PBE perturbation theory run on SiGeO4 zeolite of ITW topology containing 1 CF2 bridges finished: refractive index (RI) = 1.506
PBE-D3 run on Be ZIF with 2-Br linkers containing H at the 4,5-positions finished: refractive index (RI) = 1.462, ε(0) = 2.33, mass density = 1.54 g cm⁻³
r2SCAN, of the electrons alone run on cadmium hafnate (space group No. 148) finished: RI = 2.071, double refraction = 0.082
r2SCAN, of the electrons alone, at long wavelengths run on Ca2H2S3 (space group No. 164) finished: RI = 1.916, double refraction = 0.069